[r2SCAN+rVV10] initially clean monoclinic WO₃(001) with 3.7 HF per nm² adsorbed, 1.08 nm^2 surface supercell: number of broken back bonds in the cell = 0
[r2SCAN+rVV10] fluorinated anatase TiO₂(001) slab (F_term = 4.7 nm⁻²) + 1.6 HF nm⁻², 1.28 nm^2 surface supercell (remark: a rebuilt layer, which a real surface needn't reach): number of broken back bonds in the cell = 1
[r2SCAN+rVV10] GaN(101̄0) slab with 2.0 HBr per nm² adsorbed on its originally bare surface, 0.99 nm^2 surface supercell: number of broken back bonds in the cell = 0
[r2SCAN+rVV10] initially bare Co(0001), after adsorbing 4.8 H per nm², 0.63 nm² cell: number of broken back bonds in the cell = 0
[r2SCAN+rVV10] F/ZrN(100) with 9.5 F atoms nm⁻² adsorbed on the originally clean surface, 0.84 nm^2 surface supercell (remark: a rebuilt layer, which a real surface needn't reach; its electronic state is in doubt): number of broken back bonds in the cell = 5
[r2SCAN+rVV10] initially bare 4H-SiC(11-20), after adsorbing 22.4 F per nm², 1.07 nm² cell (remark: a rebuilt layer, which a real surface needn't reach): number of broken back bonds in the cell = 18
[r2SCAN+rVV10] initially bare α-Al2O3(1-102), after replacing 6.6 O per nm² by 2 Cl each, 1.22 nm² cell (remark: a rebuilt layer, which a real surface needn't reach): number of broken back bonds in the cell = 5
[r2SCAN+rVV10] hydroxylated m-ZrO₂(001) [7.5 bridging OH nm⁻², 7.5 OH nm⁻² → F], 1.07 nm^2 surface supercell: number of broken back bonds in the cell = 0
[r2SCAN+rVV10] clean hexagonal La₂O₃(0001) surface after substitution of 5.8 O nm⁻² by 2 Br each, 1.20 nm^2 surface supercell (remark: a rebuilt layer, which a real surface needn't reach): number of broken back bonds in the cell = 15
[r2SCAN+rVV10] initially bare InP(110), after adsorbing 4.1 I per nm², 1.47 nm² cell (remark: a rebuilt layer, which a real surface needn't reach): number of broken back bonds in the cell = 3
[r2SCAN+rVV10] initially clean TiO₂-terminated tetragonal SrTiO₃(001) slab with 9.9 HCl per square nanometre adsorbed, 1.21 nm^2 surface supercell (remark: a rebuilt layer, which a real surface needn't reach): number of broken back bonds in the cell = 13
[r2SCAN+rVV10] S/Au(100) with 11.9 S atoms nm⁻² adsorbed on the originally clean surface, 1.34 nm^2 surface supercell (remark: a rebuilt layer, which a real surface needn't reach): number of broken back bonds in the cell = 91
[r2SCAN+rVV10] initially adsorbate-free β-Si₃N₄(0001) surface in a rearranged configuration, carrying adsorbed H at 9.3/nm², 1.50 nm^2 surface supercell (remark: a rebuilt layer, which a real surface needn't reach): number of broken back bonds in the cell = 9
[r2SCAN+rVV10] a rearranged form of amorphous SiO2 with OH, after adsorbing 2.8 HF per nm², 1.45 nm² cell (remark: a rebuilt layer, which a real surface needn't reach; one patch of a glass that a learned potential made): number of broken back bonds in the cell = 5
[r2SCAN+rVV10] initially bare NbN(100), after replacing 5.2 N per nm² by O, 0.78 nm² cell (remark: the slab may be too thin): number of broken back bonds in the cell = 0